At the r2SCAN+U+rVV10 level, Cs2CrBr2Cl2 (Cmce) shows an effective mass of electrons of 3.10 m0.

According to r2SCAN+rVV10, RbAgPdCl$_6$ (P312) has an effective mass of electrons of 6.60 m0.

According to r2SCAN, La3BeVS7 (P63) has an effective mass of electrons of 2.40 m0.

According to r2SCAN+rVV10, Cs$_2$PbZn$_2$Se$_4$ (C2/m) has an effective mass of electrons of 0.47 m0.

According to r2SCAN, Ti$_3$Ni$_4$Sb$_4$ (I$\bar{4}$2m) has an effective mass of electrons of 1.20 m0.

At the r2SCAN+U level, AgCoPdO4 (Imma) shows an effective mass of electrons of 0.81 m0.

According to r2SCAN, PbMnPuO$_6$ (P$\bar{3}$1c) has an effective mass of electrons of 18.00 m0.

At the r2SCAN+U level, K$_2$TlUCl$_8$ (P2/m) shows an effective mass of electrons of 17.00 m0.